DFT results

Compound & Symmetry & Theory & Result \\
\hline
AsSc$_{2}$Se & P6$_{3}$/mmc & DFT (r2SCAN) & mean Bader basin volume V$_{Bader}$ of Sc 11.3 Å³; mean Bader basin volume V$_{Bader}$ of As 29.8 Å³; mean Bader basin volume V$_{Bader}$ of Se 30.1 Å³ \\
Hf6MoSb2 & P-62m & DFT (r2SCAN) & mean Bader basin volume V$_{Bader}$ of Hf 17.7 Å³; mean Bader basin volume V$_{Bader}$ of Mo 26.0 Å³; mean Bader basin volume V$_{Bader}$ of Sb 29.9 Å³ \\